Computed values

Within HSE06 (relaxed in HSE06), H at an interstitial site in low-density amorphous InGaZnO4, ρ = 4.75 g cm⁻³ (168-atom sample no. 6) (remark: a learned potential made the glass; the activation energy is too high, to judge by measurements) is found to have a long-range migration barrier from the deepest site (charge +1) of 1.46 eV.